We ran HSE06 hybrid DFT on the Sc3Rh2Al (110) surface [P4/mmm] (film thickness 6.8 Å) and found that its calculated band gap is 0.00 eV.

When Bi2Sb2Te3 [R-3m] is calculated with rSCAN, the calculated band gap is 0.00 eV.

When VW3Ir4 [Imm2] is calculated with HISS, the calculated band gap is 0.00 eV.

We ran HSE12 on the (100) surface of EuZnSbF [P4/nmm] (8.5 Å film) and found that its calculated band gap is 1.20 eV.

We ran HSE06 hybrid DFT on Cu2SnS3 (dicopper tin trisulfide) [Cmc21] and found that its calculated band gap is 0.77 eV.

We ran HSE06 hybrid DFT on the Zr4CoPd (101) surface [P4/mcc] (film thickness 8.2 Å) and found that its calculated band gap is 0.00 eV.

We ran GGA-PBEsol on the NiAu4Sn10 (10-11) surface [R-3m] (film thickness 7.9 Å) and found that its calculated band gap is 0.00 eV.

We ran r2SCAN+D3(BJ) on the VMoRu (100) surface [P4/nmm] (film thickness 7.5 Å) and found that its calculated band gap is 0.00 eV.

We ran HISS on CdAs2 (cadmium diarsenide) [P41212] and found that its calculated band gap is 1.75 eV. Experiment gives CdAs2 (I4122) a band gap of 1.0 eV (298 K).

When EuPd3 [Pm-3m] is calculated with HSE06 hybrid DFT, the calculated band gap is 0.00 eV.

We ran HSE06 hybrid DFT on ordered Hf0.25Zr0.75O2 [I-42m] and found that its calculated band gap is 5.85 eV.

We ran HSE06 hybrid DFT on Sc3ZrO [Cm] and found that its calculated band gap is 0.00 eV.

When the Sc3Mo4 (100) surface [I4/mmm] (film thickness 7.9 Å) is calculated with HISS, the calculated band gap is 0.00 eV.

When Li3NbO4 (lithium orthoniobate) [C2/m] is calculated with DFT-LDA, the calculated band gap is 2.31 eV.

We ran vdW-DF-C09 on the Rh4Ni3Ge (100) surface [I4/mmm] (film thickness 3.8 Å) and found that its calculated band gap is 0.00 eV.

We ran HSE06 hybrid DFT on the Rb2NaP (10-10) surface [P63/mmc] (film thickness 13.7 Å) and found that its calculated band gap is 0.18 eV.